We ran DFT-PBEsol on the band of the Si-H stretch of SiH3 bonded to Si (2 modes per cell) at the reacting site after the step Si2H6(g) → Si2H5* + H* (at two bonded surface atoms (bare Si and bare Si)) on Si(110) surface with all other sites capped by H (lateral cell size 1.3 nm²) (remark: the product may have lower forms) and found that its intensity-weighted mean harmonic frequency is 2135 cm⁻¹. We ran r²SCAN+rVV10 on the band of the Hf-Si stretch of Si bonded to three Ge and Hf (mixed with the motion of the slab's own bonds; Hf-Cl stretch of Cl bonded to Hf; one mode per cell) at the reacting site after the step Si-H* + HfCl4 → Si-HfCl3* + HCl on H/Si0.5Ge0.5(100)-(2×1) with two H per dimer (one on each atom) (lateral cell size 1.2 nm²) (remark: one random arrangement of the alloy; the product may have lower forms; less sure, as it couples to atoms that were held) and found that its harmonic frequency is 389 cm⁻¹ and its harmonic frequency ω of the deuterated analog (D for H) is 389 cm⁻¹. We ran r²SCAN+rVV10 on the band of the skeletal bend at N bonded to two C and Hf (mixed with the torsion of CH3 bonded to N; torsion of CH3 bonded to C; one mode per cell) at the reacting site before the step O-H* + O-Hf(NEtMe)3* → (O)2Hf(NEtMe)2* + HNEtMe (earlier: Hf(NEtMe)4 binds at O-H and loses NEtMe as HNEtMe) on amorphous SiO2 with 4.1 OH per nm² (1.5 nm² cell) (remark: such values missed their lab check in r2SCAN+rVV10; one small patch, and a learned potential made the glass; less sure, as it couples to atoms that were held) and found that its harmonic frequency is 333 cm⁻¹. We ran rev-vdW-DF2 on the band of the bend of GeH bonded to three Ge (2 modes per cell) at the reacting site after the step Ge-H* + HfCl4 → Ge-HfCl3* + HCl on Ge(100)-(2×1), with one H on each dimer atom (1.3 nm² cell) (remark: the product may have lower forms) and found that its intensity-weighted mean harmonic frequency is 528 cm⁻¹.